Calculated properties

gaseous IrH2Cl, name: chlorodihydridoiridium | ωB97X-D3(BJ) | E_ZPE: 0.445 eV
rock-salt NbC (Fm-3m), r2SCAN structure | r²SCAN+SOC + Boltzmann transport with a constant relaxation time (remark: the same calculation in r2SCAN missed its lab check on Hall coefficients for a constant mean free path) | low-field ordinary Hall constant at 295 K (positive if hole-like): -0.935 ×10⁻¹⁰ m³/C
gas-phase protolysis NiCp2 + HCl → NiCpCl + CpH | ωB97X-D3(BJ) | length of the newly formed Ni–Cl bond in the first product: 2.10 angstrom | Ni-Cl Mayer BO (bond formed, product 1): 1.02 | Hirshfeld stockholder charge on the first product's nickel atom: 0.26 e | r_H–C (new bond in product 2): 1.11 angstrom | H-C Mayer BO (bond formed, product 2): 0.92
NH₃ binding to [Pd(H₂O)₄]²⁺ in water (giving [Pd(NH₃)(H₂O)₃]²⁺ + H₂O) | DLPNO-CCSD(T)/CBS//B3LYP-D4 plus ωB97M-V/SMD solvation with no outer waters (remark: the same calculation in ωB97M-V/SMD missed its lab check; the method's mean absolute error on like measurements is 9.5 log units) | base-10 logarithm of the binding constant K at 25 °C: 15.7
amorphous In-Ga oxide (In:Ga = 1:2), O atom (bonded to 2 In and 1 Ga; 3.06 Å from the defect) at interstitial H (charge -1; as H on metal; nearest metals Ga at 1.5 Å, Ga at 2.2 Å, Ga at 2.8 Å, Ga at 3.1 Å and Ga at 3.7 Å) | r²SCAN (remark: such values missed their lab check; a learned potential made the glass; usually not the lowest form at this charge; includes a lasting rearrangement of the glass) | ¹⁷O C_Q: 5.34 MHz | asymmetry parameter η of the electric field gradient tensor: 0.27
low-density a-InGaZnO₄ model with ρ = 5.53 g·cm⁻³, O atom (of a hydroxyl; neighbours Ga at 1.88 Å (which has 4 O), In at 2.18 Å (5 O); H at 0.988 Å; 0.99 Å from the defect) at interstitial H (charge +1; as a hydroxyl; nearest metals Ga at 2.3 Å, In at 2.8 Å, In at 2.9 Å, In at 3.2 Å and In at 3.3 Å), 1 eV smearing, energy calibration from the experimental ZnO peak position | LAK with a full core hole on r²SCAN geometries (remark: such values missed their lab check; a learned potential made the glass) | leading-edge position of the O K-edge XAS at σ_abs = 0.25 Mb: 533.44 eV | center of gravity of the O K-edge absorption from 528 to 548 eV: 539.51 eV | O K-edge XAS peak position (1st of 4 peaks): 535.7 eV | O K-edge photoabsorption peak location (no. 2 of 4): 537.4 eV | O K-edge absorption peak energy (3rd of 4 peaks): 538.8 eV | oxygen K-edge absorption peak energy (4th of 4 peaks): 541.3 eV
rock salt Al0.83Sc0.17N with Y on 2.08% of the cation sites, stress-free, one quasi-random Al39Sc8YN48 cell | r²SCAN+rVV10 (remark: this method missed its lab check) | energy relative to the wurtzite phase: 223.1 meV per formula unit
amorphous Si3N4 with 4.3 NH2 and 4.3 NH per nm², inhibitor layer of benzaldehyde (bound by benzaldehyde + H* → C7H7O*), 1.16 nm² cell | rev-vdW-DF2//r²SCAN+rVV10 (remark: r2SCAN+rVV10 missed its lab check on layers' densities and losses; one patch of a glass that a learned potential made; the slab has a lower form; this layer may not form) | saturation coverage θ_sat (filled until no sites remain or further molecules gain over 0.5 eV less than the first): 4.3 molecules per nm²
gas-phase dissociative electron attachment e⁻ + MoO2(OMe)2 → MoO(OMe)2 + O⁻ | ωB97M-V//ωB97X-D3(BJ) (remark: not checked against measurements; unsure, as CCSD(T) disagrees; a ground state's spin is unsure) | thermochemical threshold Eth(0 K): 4.84 eV
reaction cyclo[C(C)CCHC(CC)CHCH]* → CCHC(CC)CHCHCC* on Ru(0001) precovered with 9.8 O per nm², surface cell area 1.02 nm² | r²SCAN+rVV10//rev-vdW-DF2 (remark: the same calculation in rev-vdW-DF2 missed its lab check on clean surfaces' barriers; the layer rearranges into a higher form than its reference, and a lower one may exist; an adsorbed state may be short-lived) | reverse activation barrier from the adsorbed product: 0.91 eV
the reaction MoH2Cp2* → MoH2(Cp)* + (Cp)* on Si-terminated tetragonal MoSi2(112) | harmonic transition-state theory on optB88-vdW//rev-vdW-DF2 (remark: the same calculation in rev-vdW-DF2 missed its lab check on barriers; DFT didn't follow the whole path) | log10 of the forward rate constant in s⁻¹ at 200 °C: 1.0 | log10 of the forward rate constant in s⁻¹ at 300 °C: 3.1 | log10 of the forward rate constant in s⁻¹ at 400 °C: 4.6 | log10 of the reaction probability per incident gas molecule at 300 °C: -2.5
gas-phase ion-pair dissociation e⁻ + C₂H₅F → CH₂FCH₂⁺ (rearranged) + H⁻ + e⁻, parent molecule: fluoroethane | CCSD(T)//ωB97X-D3(BJ) (remark: not checked against measurements) | thermochemical threshold Eth(0 K): 11.38 eV
In-Ga-O in the amorphous phase (In:Ga at. ratio 1:1), In atom (neighbours O at 2.02, 2.05, 2.17, 2.28 and 2.49 Å; nearest metal Ga at 3.18 Å; 1.97 Å from the defect) at an O vacancy (charge +1; the missing O was bonded to 3 In; nearest metals In at 2.0 Å, In at 2.1 Å, In at 2.5 Å, Ga at 3.4 Å and In at 3.4 Å) | LAK on r²SCAN geometries (remark: a learned potential made the glass; this form is never the stable one in HSE06) | s-channel spin population in the atom's projector augmented-wave sphere: 0.016 electrons | p-orbital spin population in the atom's PAW sphere: 0.024 electrons | on-site d spin population (PAW sphere): 0.014 electrons
layered hexagonal (held flat) AlN with Sc on 50% of the cation sites, clamped to the wurtzite phase's (0001) plane at -3% biaxial strain, one quasi-random Al24Sc24N48 cell | r²SCAN+rVV10 | average AIM (Bader) charge of Al: 2.51 e | average AIM (Bader) charge of Sc: 1.85 e | average AIM (Bader) charge of N: -2.18 e
RuAl (Pm-3m), step along [1-10] on the (110) surface, unreconstructed, one layer high | LDA on rescaled PBEsol geometries (remark: the same calculation in r2SCAN+rVV10 missed its lab check; not converged with the slab's thickness or the k-mesh) | step formation energy β per unit length extrapolated to infinite terrace width from 6.0–14.9 Å wide terraces: 25.7 meV/Å
N vacancy near the interface of a Si₃N₄ layer on the polar faces of Al₀.₂₅Ga₀.₇₅N, 3.4 Å into the amorphous Si3N4 from interface 1, the metal face, (0001), of Al0.25Ga0.75N against Si3N4, at a site bonded to 3 Si | HSE (remark: one site in one model; includes a wider rearrangement of the stack; this method missed its lab check; includes rebonding) | trap energy ET − Ev in Al₀.₂₅Ga₀.₇₅N band-edge reference, vertical transition 0 → +1: 1.00 eV | energy gained by relaxing the defect in charge state +1 from the geometry of charge state 0: 1.90 eV | 1D configuration coordinate offset ΔQ, charge states +1/0: 12.8 amu^½ Å
reaction NH₃* + Cl* → NH₂* + HCl* on Ru/Si-terminated CsCl-type RuSi(110) | optB88-vdW//rev-vdW-DF2 (remark: the same calculation in rev-vdW-DF2 missed its lab check) | transition-state energy relative to the separately adsorbed reactants: 1.29 eV
gas-phase dissociative ionization e⁻ + YH(OMe)2 → Y(OMe)2⁺ + H + 2 e⁻ | ωB97M-V//ωB97X-D3(BJ) (remark: not checked against measurements) | thermochemical threshold Eth(0 K): 8.44 eV
NiSi (Pnma, no. 62), freestanding nanowire (growth direction [100], diameter 0.64 nm), 14 atoms per unit cell, composition Ni₇Si₇ | PBEsol on rescaled r²SCAN geometries (remark: not checked against measurements; partly reconstructed from the ideal cut) | E − E_bulk per atom at 0 K: 0.954 eV atom⁻¹ | (E − E_bulk)/A at 0 K (A the nominal surface area): 2.08 J/m^2
tetragonal (P42/nmc) HfO₂ co-doped with 3.12 at.% Lu and 3.12 at.% Nb (cation basis), fully relaxed, single Hf₃₀LuNbO₆₄ SQS | HSE06 on r²SCAN+rVV10 geometries (remark: the same calculation in r2SCAN+rVV10 missed its lab check) | energy referenced to the polar Pca21 structure: 66.1 meV per formula unit
diffusion of the Ge interstitial or interstitialcy along the Σ5 (310)[001] symmetric tilt grain boundary in diamond-cubic Si, q = 0 e | HSE (remark: not checked against measurements) | segregation energy ΔE_seg measured from the same defect in the bulk Si lattice (negative = attractive): -1.44 eV
ZnO (P63mc) with Al on 6.25% of the Zn sites (2.6×10²¹ cm⁻³), periodic array of neutral dopants, at the undoped r2SCAN lattice, no spin-orbit coupling | LAK on r²SCAN geometries (remark: not checked against measurements) | electron–dopant scattering potential (rms matrix element × cell volume) for states 0.60 Å⁻¹ apart and 1.05 eV from the band edge: 16 eV Å³
H2O adsorbed on GaAs(100)-(2×2), ending in As dimers with one H each, coverage 0.78 per nm², intact | r²SCAN+rVV10 | net Bader charge of the adsorbate: -0.03 e | vacuum level shift ΔE_vac due to adsorption: -0.30 eV
gaseous tBuBr⁺, doublet, in loosely held pieces, cation of: tert-butyl bromide | ωB97X-D3(BJ) | charge on the Br atom from Hirshfeld population analysis (HPA): 0.14 e | Hirshfeld spin on Br: 0.99
splitting of the Si–Si bond of the SiGe model cluster SiH(GeH₃)₂-SiH₃ in water with OH⁻ as the etching species, associative pathway, 3 additional explicit waters, etchant concentration 1 mol/L | B3LYP-D4/C-PCM (remark: this method missed its lab check) | ΔG at 25 °C from the lower to the upper of the two points defining the ωB97M-V barrier: 83.1 kJ mol⁻¹
single gas-phase pair of neutral P atoms, lowest-lying state found, classical elastic scattering, repulsive part of the interaction, vs. relative kinetic energy | scalar-relativistic ωB97M-V (remark: not checked against measurements) | cross section for momentum transfer at an energy of 100 eV: 3.00 Å² | cross section for momentum transfer at an energy of 300 eV: 1.60 Å² | cross section for momentum transfer at an energy of 1000 eV: 0.727 Å² | cross section for momentum transfer at an energy of 3000 eV: 0.298 Å²
In-Zn-O in the amorphous phase (In:Zn at. ratio 2:1), O atom (bonded to 2 In and 2 Zn; 2.66 Å from the defect) at interstitial H (charge -1; as H on metal; nearest metals Zn at 1.6 Å, Zn at 1.7 Å, In at 3.0 Å, Zn at 3.3 Å and In at 3.4 Å) | r²SCAN (remark: such values missed their lab check; a learned potential made the glass; usually not the lowest form at this charge; the sign means little, as η is near 1) | ¹⁷O C_Q: 2.95 MHz | asymmetry parameter η of the electric field gradient tensor: 0.91
gas-phase reaction Zn(iPr)2 + H2O → Zn(iPr)(OH) + C3H8 | CCSD(T)//PBE0-D3(BJ) (remark: not checked against measurements; the barrier from the reactants' complex may be much higher) | ΔH‡ (298 K), one step, relative to separated reactants: 73.8 kJ mol⁻¹
A15 Mo₃Ga, r2SCAN-relaxed structure | LAK + Boltzmann transport with a constant relaxation time (remark: the same calculation in r2SCAN missed its lab check on Hall coefficients for a constant mean free path) | low-field ordinary Hall constant at 295 K (positive if hole-like): -1.27 ×10⁻¹⁰ m³/C
amorphous In-Ga-Zn-O (In:Ga:Zn = 1:3:2), O atom (bonded to 1 Ga and 2 Zn at 1.82 to 2.07 Å), undefected host, quenched structure no. 4 | r²SCAN with semicore states (remark: such values missed their lab check; a learned potential made the glass) | ¹⁷O C_Q: -2.80 MHz
AuGa₂ (Fm3̄m, no. 225), r2SCAN-relaxed structure | HSE06 + Boltzmann transport with a constant mean free path (remark: the same calculation in r2SCAN missed its lab check) | effective carrier density derived from the magnitude of the averaged Hall coefficient at 295 K: 35.0 ×10²² cm⁻³ | 295 K Hall mobility per nm of MFP: 0.170 cm² V⁻¹ s⁻¹
pre-reaction complex in the gas-phase reaction of MoCl₅ with cyclo[NHSiH₂NHSiH₂] to give Mo(NHSiH₂NHSiH₂Cl)Cl₄, doublet; second reactant: a molecular model of a silazane ring of two Si; surface modeled: silicon nitride | ωB97M-V//ωB97X-D3(BJ) (remark: not checked against measurements; a structure keeps a stray imaginary mode) | H − H(separated reactants) at 298 K: -91.9 kJ mol⁻¹